DFT (PBEsol) run on hexagonal Au5 Na1 (space group P6/mmm) (remark: doubtful) finished: cell parameter along the c axis = 4.518 Å
DFT-LDA run on trigonal Hf1 S6 Zr2 (space group P3̄m1), (101̄0) plane strained biaxially by -1.2% finished: cell parameter along the c axis = 8.468 Å, mass density = 5.815 g/cc, average nearest-neighbor distance = 2.505 Å, shortest Hf–neighbor distance in the first coordination shell = 2.488 Å, d_max from Hf to its first coordination shell = 2.725 Å, strain perpendicular to the (101̄0) plane = 0.744 %